First-principles data

DFT-PBEsol predicts that layered hexagonal (held flat) AlN with P on 2.08% of the anion sites (stress-free, Al48PN47 cell) (remark: the same calculation in HSE06 missed its lab check) has a calculated band-gap energy (counting any defect levels) of 3.0 eV.
HSE06 on r2SCAN+rVV10 geometries gives antipolar orthorhombic (Pbca) HfO2 with Mg on 3.12% of the cation sites, compensating vacancies on 1.56% of the O sites and uncompensated vacancies on 1.56% of the O sites (stress-free, one quasi-random Hf31MgO62 cell) (remark: not checked against measurements) a calculated band-gap energy (counting any defect levels) of 2.7 eV.
DD-PBE0 on r2SCAN+rVV10 geometries gives rocksalt SrO with 2 Sr replaced by Be in a supercell of 16 formula units (one SQS supercell relaxed to zero stress, P-1 symmetry) (remark: not checked against measurements) a calculated band-gap energy of 6.0 eV.
HSE06 on r2SCAN+rVV10 geometries gives Al0.75Sc0.25N:Hf with compensating cation vacancies, layered hexagonal with the layers fixed flat, cation-site fractions 6.25% Hf and 2.08% vacant (on a wurtzite-phase (0001) template at -3% epitaxial strain, single quasirandom Al32Sc12Hf3N48 supercell) (remark: this method missed its lab check) a calculated band-gap energy (counting any defect levels) of 2.9 eV.
HSE06 on r2SCAN+rVV10 geometries predicts that polar orthorhombic (Pca21) Hf0.5Zr0.5O2 with Ce on 12.5% of the cation sites (clamped to the polar phase's (111) plane at -2% biaxial strain, in its own lowest orientation, one quasi-random Hf14Zr14Ce4O64 cell) (remark: not checked against measurements) has a calculated band-gap energy (counting any defect levels) of 4.0 eV.
HSE06 on r2SCAN+rVV10 geometries predicts that cation-codoped polar orthorhombic Hf0.5Zr0.5O2 containing Ge (6.25% of cation sites) and Ti (6.25% of cation sites) (stress-free cell, one SQS of composition Hf14Zr14Ge2Ti2O64, uniform +P to -P reversal, polar ↔ spacer layers) (remark: another path to the same state is lower) has a calculated band-gap energy (at the transition state) of 5.1 eV.